arsenic vacancy near the interface between Al2O3 and Ga-terminated GaAs(001), 1.7 Å deep in GaAs, from interface 1 at its cation-terminated top (001) face bordering Al2O3; HISS (remark: one site in one model; the defect moves or rebonds away from this site; includes a wider rearrangement of the stack; a lower state of another sort isn't counted; the same calculation in HSE06 missed its lab check); ε(+1/-1) − E_VBM, GaAs 1.12 eV
arsenic vacancy near the interface between HfO2 and Ga-terminated GaAs(001), d = 7.6 Å from interface 1 on the GaAs side, upper GaAs (001) face with cation termination contacting HfO2, 4×Ga coordination; HSE06 (remark: one site in one model; one charge is only metastable; this method missed its lab check); ε(+3/+2) − E_VBM, GaAs -0.01 eV; trap level (+3/+2) below E_C of GaAs 1.26 eV; (+3/+2) charge transition level above the a-HfO2 VBM 2.14 eV; trap depth below the conduction band of amorphous HfO2, +3/+2 transition 3.42 eV; ε(+3/+1) − E_VBM, GaAs -0.23 eV; trap level (+3/+1) below E_C of GaAs 1.48 eV